At the transition-state theory on optB88-vdW//r²SCAN+rVV10 (no better than guessing on published processes) level, the initial uptake of TaCl5 with no inhibitor on clean W(110) vs. a-Si$_{3}$N$_{4}$ bearing 4.3 NH$_{2}$/nm² and 4.3 NH/nm² (precursor partial pressure 10 Pa) (remark: r2SCAN+rVV10 missed its lab check on sticking probabilities; first steps on ideal surfaces, not a film's selectivity; one patch of a glass that a learned potential made; the slab has a lower form; this approach missed its lab check on selectivity; uptake on W(110) may be too high) shows a log10 of the uptake selectivity for W(110) over Si$_{3}$N$_{4}$ (ratio of rates) at 250 °C of 0.0, a log10 of the uptake selectivity for W(110) over Si$_{3}$N$_{4}$ (ratio of rates) at 400 °C of 0.0 and a log10 of the uptake selectivity for W(110) over Si$_{3}$N$_{4}$ (ratio of rates) at 550 °C of 0.1.